We ran AM05 on the (010) surface of AgZnGaTe3 in Cm (4.3 Å film) and found that its theoretical bandgap is 1.97 eV. We ran r2SCAN on a neutral La vacancy in LaBrI2 in P21/m (32-atom cell) and found that its mean radial shift ⟨Δr⟩ of the defect's first neighbours (negative if inward) is 0.021 angstrom and its max. displacement of host atoms is 0.270 angstrom.